First-principles data

At the HSE06 on r2SCAN+rVV10 geometries level, a free-standing (100) film of 8 cation layers cut from tetragonal (P42/nmc) HfO2 (indexed on a 3.6 × 3.6 × 5.2 Å cell, with 1 × (O added as a peroxide) on each face per 37 Å² cell) (remark: not checked against measurements; it may have no barrier to the lower form; only metastable) shows an E_surf (mean of both faces, relative to the crystal and free O2 at 0 K) of 1.68 J/m^2, an E − E_ref (ref.: bulk monoclinic P21/c with isolated O2 at 0 K) of 636.5 meV per cation and an absolute electrostatic potential energy difference between the vacuum regions on either side of the slab of 0.00 eV.

According to HSE06 on r2SCAN+rVV10 geometries, a free-standing (100) film of 5 cation layers cut from tetragonal (P42/nmc) ZrO2 (indexed on a 3.6 × 3.6 × 5.2 Å cell, bare) (remark: not checked against measurements) has an E_surf (mean of both faces) of 1.52 J/m^2, an energy measured from that of the bulk P21/c monoclinic structure of 807.3 meV per cation, a parent-crystal ΔE vs. bulk monoclinic (P21/c) of 95.3 meV per cation and an absolute electrostatic potential energy difference between the vacuum regions on either side of the slab of 0.00 eV.

According to PBEsol on r2SCAN+rVV10 geometries, a slab model of the monoclinic Hf0.5Zr0.5O2 (-111) surface (P21/c, free-standing, 5 cation layers) (Hf and Zr in alternate planes, with 1 HCl taken up on each face per 44 Å² cell) (remark: not checked against measurements) has an E_surf (mean of both faces, relative to the crystal and free HCl at 0 K) of 0.45 J/m^2, an E − E_ref (ref.: bulk monoclinic P21/c with isolated HCl at 0 K) of 123.2 meV per cation and an integral adsorption energy per HCl, starting from the uncovered film (negative for exothermic uptake) of -1.860 eV.